* Sn₃Ge₄SiC₂ (space group Cm): DFT (PBEsol) density of states N(E) averaged over approximately EF ± 0.4 eV 0.100 states/eV per atom
* SnSiGe₈C₂ (space group Cm): PBE+D3(BJ) (remark: doubtful: it includes the strain energy of another functional's geometry) formation energy per atom 0.34 eV per atom
* HfWN₂ (space group P6̄m2), (112̄0) surface plane, film 4.4 angstroms in thickness: DFT (PBE) specific surface energy 1.66 J/m²
* InGaSSe (space group R3m): DFT-LDA formation energy per atom -0.58 eV per atom
* ordered Si₂.₅Ge₀.₅C₂ (space group Cm), Ga replacing Si (GaSi) (site 2 of 5), 1 out of 15: rev-vdW-DF2 (remark: doubtful: it includes the strain energy of another functional's geometry) substitution energy E_sub 0.25 eV
* AlGaS₃ (space group R3c): DFT-LDA elastic stiffness c33 180.2 GPa, elastic stiffness c44 40.37 GPa, maximum phonon frequency at Γ (simulation cell) 403.7 cm^-1, νH 0.306, longitudinal wave velocity of the polycrystalline aggregate 6.773 km/s, transverse sound velocity vt of the polycrystalline aggregate 3.584 km/s
* PdSeS (space group P2₁/c), neutral Pd vacancy (VPd) (site 1 of 2), pure-element reservoirs, 24-atom supercell: optB88-vdW (remark: doubtful: it includes the strain energy of another functional's geometry) formation energy 1.39 eV
* Y₂In₂Al₃GaO₁₂ (space group R3): r2SCAN meta-GGA effective mass of electrons 0.37 m_e